crystal; system; functional; remark; base-10 logarithm of the uptake rate on Cu(111) relative to HfO2 at 150 °C; base-10 logarithm of the uptake rate on Cu(111) relative to HfO2 at 250 °C; base-10 logarithm of the uptake rate on Cu(111) relative to HfO2 at 350 °C
bare Cu(111) versus amorphous HfO2 with 6.7 OH per nm²; "initial uptake of HfI4 after the inhibitor 3-hexyne (100 Pa; a layer with a one-molecule gap in each cell wherever it stays), precursor at 10 Pa"; transition-state theory on optB88-vdW//r²SCAN+rVV10 (no better than guessing on published processes); "r2SCAN+rVV10 missed its lab check on sticking probabilities; first steps on ideal surfaces, not a film's selectivity; one patch of a glass that a learned potential made; this approach missed its lab check on selectivity; uptake on Cu(111) may be too high; uptake on HfO2 may be too high"; 0.0; 0.0; -0.8